With r2SCAN+rVV10, we obtain for a (100)-oriented surface of AsPO$_{4}$ (space group Pnma) a valence band maximum below the vacuum level of 9.13 eV. Calculations on a (10$\bar{1}$0)-oriented surface of Na$_{4}$Mg(SCN)$_{6}$ (space group P$\bar{3}$1c) with r2SCAN meta-GGA yield a valence band maximum below the vacuum level of 6.51 eV. With r2SCAN meta-GGA, we obtain for a (010)-oriented surface of barium bismuth indium oxide Ba$_{4}$BiInO$_{8}$ (space group Cmmm) a valence band maximum below the vacuum level of 3.71 eV. With r2SCAN+rVV10, we obtain for a (100)-oriented surface of cadmium zinc manganese telluride CdZnMnTe$_{3}$ (space group Imm2) a valence band maximum below the vacuum level of 5.61 eV. Calculations on a (021)-oriented surface of samarium neptunium oxide SmNpO$_{4}$ (space group Fddd) with r2SCAN meta-GGA (remark: 4f levels left out) yield a valence band maximum below the vacuum level of 5.13 eV. With r2SCAN+rVV10, we obtain for the (0001) surface of Ba3(AsO4)2 (space group R-3m) a valence band maximum below the vacuum level of 4.89 eV. Calculations on a (100)-oriented surface of calcium molybdenum oxide Ca$_{3}$Mo$_{2}$O$_{7}$ (space group Cmc2$_{1}$) with r2SCAN meta-GGA yield a valence band maximum below the vacuum level of 2.06 eV. With r2SCAN+rVV10, we obtain for a (110)-oriented surface of orthorhombic silicon diselenide (space group Ibam) a valence band maximum below the vacuum level of 5.90 eV. With r2SCAN meta-GGA, we obtain for the (001) surface of RbHSeO3 (space group P-1) a valence band maximum below the vacuum level of 5.56 eV. Calculations on a (100)-oriented surface of double perovskite Sr$_{2}$ZnMoO$_{6}$ (space group I4/m) with r2SCAN meta-GGA yield a valence band maximum below the vacuum level of 5.90 eV. With r2SCAN meta-GGA, we obtain for the (101) surface of Li2CN2 (space group I4/mmm) a valence band maximum below the vacuum level of 4.71 eV. Calculations on a (010)-oriented surface of wolframite-type gallium tantalate with r2SCAN meta-GGA yield a valence band maximum below the vacuum level of 7.64 eV. Calculations on the (010) surface of NaNbS6 (space group Cc) with r2SCAN+rVV10 yield a valence band maximum below the vacuum level of 5.11 eV. Calculations on the (100) surface of HfSiO4 (space group I41/amd) with r2SCAN meta-GGA yield a valence band maximum below the vacuum level of 7.79 eV. With r2SCAN meta-GGA, we obtain for a (100)-oriented surface of calcium tellurite (CaTeO$_{3}$) (space group P2$_{1}$) a valence band maximum below the vacuum level of 6.02 eV. Calculations on a (100)-oriented surface of cadmium diphosphide (CdP$_{2}$) (space group Pna2$_{1}$) with r2SCAN+rVV10 yield a valence band maximum below the vacuum level of 4.83 eV. With r2SCAN meta-GGA, we obtain for a (110)-oriented surface of chalcopyrite NaPN$_{2}$ (space group I$\bar{4}$2d) a valence band maximum below the vacuum level of 5.40 eV. Calculations on the (010) surface of Ag2MgGeO4 (space group Pc) with r2SCAN meta-GGA yield a valence band maximum below the vacuum level of 5.39 eV. Calculations on the (010) surface of Na2Te4O9 (space group P-1) with r2SCAN meta-GGA yield a valence band maximum below the vacuum level of 6.26 eV. Calculations on a (11$\bar{1}$)-oriented surface of strontium tungsten oxide SrW$_{2}$O$_{6}$ (space group C2/m) with r2SCAN meta-GGA yield a valence band maximum below the vacuum level of 5.04 eV. With r2SCAN meta-GGA, we obtain for the (001) surface of SrTiN2 (space group P4/nmm) a valence band maximum below the vacuum level of 2.64 eV. Calculations on a (100)-oriented surface of indium aluminum nitride InAlN$_{2}$ (space group Pna2$_{1}$) with r2SCAN meta-GGA yield a valence band maximum below the vacuum level of 5.38 eV. Calculations on a (010)-oriented surface of aluminum arsenite (AlAsO$_{3}$) (space group Pnma) with r2SCAN meta-GGA yield a valence band maximum below the vacuum level of 5.21 eV. Calculations on a (10$\bar{2}$)-oriented surface of lithium titanium arsenide Li$_{5}$TiAs$_{3}$ (space group P2$_{1}$/c) with r2SCAN meta-GGA yield a valence band maximum below the vacuum level of 3.86 eV.